A neutral vacant Ti site in ThMn12-type Be$_{12}$Ti (supercell of 52 atoms) was studied in LAK, where its density of states within about 0.4 eV of the Fermi energy equals 0.185 states/eV per atom.
Within r²SCAN, a neutral Si-on-Sn antisite in trigonal Si$_{2}$GeSn (P3m1) (supercell of 36 atoms) is found to have a density of states within about 0.4 eV of the Fermi energy of 0.046 states/eV per atom.
Within PBEsol, Sc substituting for Zr in ZrNbC2 (R-3m) (25% Sc) is found to have a density of states within about 0.4 eV of the Fermi energy of 0.301 states/eV per atom.
A neutral vacant Si site (next to 2 Ge, 3 Mo, 3 Si and 2 W) in orthorhombic W$_{2}$MoGe$_{2}$Si$_{4}$ (Fmm2) (supercell of 27 atoms) was studied in LDA, where its density of states within about 0.4 eV of the Fermi energy equals 0.361 states/eV per atom.